Simulation summary

Q: What does r2SCAN on HSE06 geometries give for Zn at the Ga position next to N at the O position in beta-gallium(III) oxide (charge +2, spin 1, on the Ga site with 4 O at a mean 1.84 Å and the O site with 3 Ga at a mean 1.91 Å, about C1 symmetry, nucleus: Ga with 4 O at 1.78 to 2.05 Å, 2.77 Å from the atom with the most spin) (remark: the ground state is unsure; the isotropic part lacks core polarization; in a test radical the isotropic part was over 25% off the all-electron value)?
A: The isotropic ⁶⁹Ga hyperfine coupling a is 41.7 MHz and the axial ⁶⁹Ga hyperfine coupling b (A∥ = a + 2b) is 5.77 MHz.